First-principles data

When the (120) surface of CdTiO3 (Pnma) is calculated with r2SCAN, the ionization energy is 7.24 eV.
When the (11-20) face of SrCaMn2Bi2H2 (No. 156) is calculated with r2SCAN, the ionization energy is 4.13 eV.
We ran r2SCAN on the (110) face of half-Heusler TiRhBi and found that its ionization energy is 4.22 eV.
We ran r²SCAN+rVV10 on the (0001) face of PbBi2Se4 (No. 166) and found that its ionization energy is 6.21 eV.
When the (100) face of GeTeO5 (No. 15) is calculated with r2SCAN, the ionization energy is 9.30 eV.
When the (114) face of Ga3AlSb2As2 (No. 115) is calculated with r²SCAN+rVV10, the ionization energy is 5.00 eV.
We ran r2SCAN on the (010) surface of PtSiP4 (P21/c) and found that its ionization energy is 5.24 eV.
We ran r²SCAN+rVV10 on the (110) face of VO2F (No. 59) and found that its ionization energy is 9.23 eV.
We ran r²SCAN+rVV10 on the (120) face of Ag2CuAsSe2S2 (No. 31) and found that its ionization energy is 5.29 eV.
When the (10-14) surface of CaVO2 (R-3m) is calculated with r2SCAN, the ionization energy is 1.52 eV.
When the (11-20) face of Sn3W2O9 (No. 176) is calculated with r2SCAN, the ionization energy is 5.84 eV.
When the (0001) face of Cs2HfF6 (No. 164) is calculated with r2SCAN, the ionization energy is 8.24 eV.